Computed values

Au on Ru's site in amorphous Ru46W28N26, mean over sites
functional: r²SCAN
remark: not checked against measurements; a learned potential made the glass; only 1 site gave a value; sites were chosen for an easy hop of the host's atom
E_b(solute–V_Ru), neighbouring pair, positive for attraction: 0.65 eV
vacancy exchange barrier with a neighboring Ru vacancy: 0.43 eV

K atom occupying an Ru site in amorphous Ru50Zr50, averaged over sites
functional: RPBE on r2SCAN geometries
remark: not checked against measurements; a learned potential made the glass; some hops differ from the host atom's; sites were chosen for an easy hop of the host's atom
E_b(solute–V_Ru), neighbouring pair, positive for attraction: 1.08 eV

Y atom occupying an Ru site in amorphous Ru80P20, averaged over sites
functional: r²SCAN
remark: not checked against measurements; a learned potential made the glass; only 1 site gave a value; sites were chosen for an easy hop of the host's atom
E_b(solute–V_Ru), neighbouring pair, positive for attraction: 0.50 eV
vacancy exchange barrier with a neighboring Ru vacancy: 0.66 eV

Ga atom occupying an Ru site in amorphous Ru80P20, averaged over sites
functional: PBEsol on r2SCAN geometries
remark: not checked against measurements; a learned potential made the glass; sites were chosen for an easy hop of the host's atom
E_b(solute–V_Ru), neighbouring pair, positive for attraction: 0.26 eV